Calculated properties

Sc5Rh4Sn (P4/mmm); DFT (PBEsol) (remark: without LO-TO splitting); top optical phonon: 318 cm⁻¹
Ti5MoC6 (C2/m); PET-OMat-S (machine-learned potential) (remark: without LO-TO splitting); top optical phonon: 712 cm⁻¹